DFT results

Compound; Space group; Case; Method; Remark; Result
BaHg; Pm-3m; neutral Ba vacancy, 32-atom cell; r2SCAN; -; D(E) averaged from about 0.4 eV below to about 0.4 eV above EF 0.808 states/eV per atom
tetragonal InScN2; P4/mmm, No. 123; neutral vacancy on the N sublattice (VN) (next to 2 In and 4 Sc), relative to the pure elements, supercell of 32 atoms; PBEsol; doubtful: it includes the strain energy of another functional's geometry; formation enthalpy 2.48 eV
B4 magnesium oxide; -; -; r2SCAN; -; "lattice parameter a 3.285 Å; unit cell dimension c 5.022 Å"
monoclinic Mo2S2SeTe; Cm, No. 8; ultrathin sheet, 2-layer-thick film; PBE+D3(BJ); -; calculated energy gap 0.40 eV